Calculated properties

crystal  space group  case  method  remark  result
diamond cubic Si  Fd-3m  C on Si's site next to Pt on Si's site, charge -1, spin 1/2, about Cs symmetry, nucleus: Si with 3 Si at 2.37 Å and 1 Pt at 2.40 Å, 2.4 Å from the atom with the most spin  HSE06  -  net spin within the atom's Voronoi cell 0.193 electrons; integrated s spin density inside the atomic PAW sphere 0.023 electrons; p-orbital spin population in the atom's PAW sphere 0.062 electrons
quartz (O₂Si)  P3₂21  Nᵢ, charge -2, spin 1/2, about C1 symmetry, nucleus: Si with 4 O at 1.58 to 1.63 Å, 4.13 Å from the atom with the most spin  r2SCAN on HSE06 geometries  this charge is never the stable one  net spin within the atom's Voronoi cell 0.000 electrons
4H-CSi  -  Siᵢ, 4H polytype, charge -1, spin 1/2, about C1 symmetry, nucleus: Si with 4 C at 1.79 to 1.89 Å, 2.82 Å from the atom with the most spin  HSE06  this charge is never the stable one  net spin within the atom's Voronoi cell 0.015 electrons; integrated s spin density inside the atomic PAW sphere 0.002 electrons; p-orbital spin population in the atom's PAW sphere 0.004 electrons; d-projected spin magnetization within the atom's PAW sphere 0.003 electrons
β-N₄Si₃  P6₃/m  Tiᵢ, charge +1, spin 3/2, about S6 symmetry, nucleus: Si with 4 N at 1.72 to 1.76 Å, 3.47 Å from the atom with the most spin, mean of 6 alike  r2SCAN on HSE06 geometries  -  net spin within the atom's Voronoi cell 0.009 electrons
zinc-blende GaAs  F-43m  O on As's site next to a vacancy of Ga, charge -1, spin 1/2, about Cs symmetry, nucleus: As with 4 Ga at 2.45 to 2.47 Å, 4.16 Å from the atom with the most spin, mean of 2 alike, the higher in isotropic coupling's size of 2 such  DD-PBE0 on HSE06 geometries  -  net spin within the atom's Voronoi cell 0.026 electrons
ordered Hf₀.₅Zr₀.₅O₂  Pc  Si_Hf, polar orthorhombic phase, Hf and Zr in alternate (001) planes, charge -1, spin 1/2, about C1 symmetry, nucleus: Hf with 7 O at 2.11 to 2.26 Å, 3.28 Å from the atom with the most spin  HSE06  -  net spin within the atom's Voronoi cell 0.007 electrons; d-projected spin magnetization within the atom's PAW sphere 0.007 electrons
cubic O₃Y₂  Ia-3  N_O, charge +3, spin 1, about C1 symmetry, nucleus: Y with 5 O at 2.15 to 2.30 Å and 1 N at 2.72 Å, 2.72 Å from the atom with the most spin  HSE06  this charge is never the stable one  net spin within the atom's Voronoi cell 0.010 electrons; p-orbital spin population in the atom's PAW sphere 0.007 electrons; d-projected spin magnetization within the atom's PAW sphere 0.003 electrons; Nf↑ − Nf↓ in the atom's PAW sphere 0.002 electrons
sapphire (Al₂O₃)  -  Si_Al-V_Al pair, charge 0, spin 1, about C1 symmetry, nucleus: Si with 6 O at 1.75 to 1.88 Å, part of the defect, 3.8 Å from the atom with the most spin  r2SCAN on HSE06 geometries  -  net spin within the atom's Voronoi cell 0.000 electrons
monoclinic HfO2  P21/c  vacancy of Hf, charge -3, spin 1/2, about C1 symmetry, nucleus: Hf with 7 O at 1.91 to 2.30 Å, 2.09 Å from the atom with the most spin  r2SCAN on HSE06 geometries  this charge is never the stable one  net spin within the atom's Voronoi cell -0.012 electrons
diamond-cubic Ge  Fd-3m  interstitial Ge, at the measured lattice, charge +1, spin 1/2, about Cs symmetry, nucleus: Ge with 4 Ge at 2.41 to 2.45 Å, 2.41 Å from the atom with the most spin  HSE06  this charge is never the stable one  net spin within the atom's Voronoi cell 0.053 electrons; integrated s spin density inside the atomic PAW sphere 0.005 electrons; p-orbital spin population in the atom's PAW sphere 0.023 electrons; d-projected spin magnetization within the atom's PAW sphere 0.003 electrons
hexagonal La2O3  P-3m1  Al on La's site, charge -1, spin 1/2, about Cs symmetry, nucleus: La with 7 O at 2.37 to 2.83 Å, 3.9 Å from the atom with the most spin  r2SCAN on HSE06 geometries  the cell is far too small for this state  net spin within the atom's Voronoi cell 0.056 electrons
O₄SiZr  I4₁/amd  V_Zr, charge +1, spin 1/2, about C1 symmetry, nucleus: Si with 4 O at 1.62 to 1.63 Å, 3.47 Å from the atom with the most spin  HSE06  the state is in doubt  net spin within the atom's Voronoi cell 0.000 electrons
wurtzite AlN  P63mc  P on N's site, charge +1, spin 1/2, about C3v symmetry, nucleus: Al with 4 N at 1.86 to 1.92 Å, 4.79 Å from the atom with the most spin, mean of 3 alike  HSE06  -  net spin within the atom's Voronoi cell 0.005 electrons; p-orbital spin population in the atom's PAW sphere 0.003 electrons; d-projected spin magnetization within the atom's PAW sphere 0.001 electrons
InP  -  V_In-V_P pair, charge +1, spin 1/2, about Cs symmetry, nucleus: In with 4 P at 2.54 to 2.57 Å, 2.56 Å from the atom with the most spin  DD-PBE0 on HSE06 geometries  -  net spin within the atom's Voronoi cell 0.002 electrons
zinc-blende GaP  F-43m  vacancy of Ga next to a vacancy of P, charge +2, spin 1, about Cs symmetry, nucleus: Ga with 4 P at 2.35 to 2.37 Å, 4.43 Å from the atom with the most spin, mean of 2 alike  PBEsol on HSE06 geometries  -  net spin within the atom's Voronoi cell 0.008 electrons
monoclinic O₂Zr  -  V_O-V_O pair, charge +1, spin 1/2, on the O site with 4 Zr at a mean 2.21 Å and the O site with 3 Zr at a mean 2.09 Å, about C1 symmetry, nucleus: Zr with 6 O at 2.05 to 2.18 Å, 4.14 Å from the atom with the most spin  DD-PBE0 on HSE06 geometries  -  net spin within the atom's Voronoi cell 0.177 electrons
N₂OSi₂  Cmc2₁  C_N-V_N pair, charge +3, spin 1/2, about C1 symmetry, nucleus: Si with 1 O at 1.62 Å, 2 N at 1.70 to 1.73 Å and 1 C at 1.85 Å, 1.85 Å from the atom with the most spin  HSE06  -  net spin within the atom's Voronoi cell 0.010 electrons; integrated s spin density inside the atomic PAW sphere -0.003 electrons; p-orbital spin population in the atom's PAW sphere -0.006 electrons; d-projected spin magnetization within the atom's PAW sphere 0.007 electrons
zinc-blende Si₀.₅Ge₀.₅  -  Siᵢ, an ordered alloy, charge +1, spin 1/2, about C1 symmetry, nucleus: Si with 4 Ge at 2.38 to 2.40 Å, 3.47 Å from the atom with the most spin  r2SCAN on HSE06 geometries  this charge is never the stable one; sensitive to the k-mesh  net spin within the atom's Voronoi cell 0.016 electrons
GaInO₄Zn  P2/m  Fᵢ, Ga and Zn ordered in rows, charge 0, spin 1/2, about Cs symmetry, nucleus: F with 2 Zn at 1.93 Å and 1 Ga at 2.03 Å, part of the defect, 2.31 Å from the atom with the most spin  r2SCAN on HSE06 geometries  -  net spin within the atom's Voronoi cell 0.032 electrons
zircon-type HfO₄Si  -  V_Hf, charge +2, spin 1, about C2 symmetry, nucleus: Hf with 8 O at 2.11 to 2.29 Å, 4.23 Å from the atom with the most spin, mean of 2 alike  DD-PBE0 on HSE06 geometries  the state is in doubt  net spin within the atom's Voronoi cell 0.000 electrons
rutile O₂Sn  P4₂/mnm  N_O, charge +1, spin 1, about Cs symmetry, nucleus: Sn with 5 O at 1.97 to 2.07 Å and 1 N at 2.14 Å, 2.14 Å from the atom with the most spin  PBEsol on HSE06 geometries  this charge is never the stable one  net spin within the atom's Voronoi cell -0.008 electrons